* Ti4MoC4N in R-3m, neutral N interstitial, 40-atom cell, from the pure elements: HSE06 hybrid DFT (remark: doubtful: it includes the strain energy of another functional's geometry) formation energy 3.88 eV